Simulation summary

At the DFT-r2SCAN level, an O atom (bonded to 2 In and 2 Ga; to 1 In and 2 Ga without the defect; 2.50 Å from the defect) at interstitial H (charge -1; as H on metal; nearest metals Ga at 1.6 Å, In at 2.0 Å, Ga at 2.9 Å, Ga at 3.1 Å and Ga at 3.1 Å) in InGaZnO4 in a low-density amorphous state at 5.24 g/cm³ (remark: such values missed their lab check; a learned potential made the glass; usually not the lowest form at this charge) shows a quadrupole coupling C_Q of ¹⁷O of -2.02 MHz and a field-gradient asymmetry η of 0.39.